* 4H-SiC (space group P6₃mc) in which Sn replaces 2.78% of the C atoms (1.3×10²¹ cm⁻³), periodic array of neutral dopants, site beside 4 Si (hexagonal), at the undoped r2SCAN lattice, site symmetry 3m: r2SCAN meta-GGA (remark: not checked against measurements; another form is close in energy, and other methods may prefer it) c-axis lattice strain upon cell relaxation 1.145 %, lattice strain ε_⊥c for an unconstrained cell 1.064 %, ratio of linear lattice strain to dopant concentration, ε/N 8.12 Å3, computed band gap change due to dopant-induced lattice strain alone -0.002 eV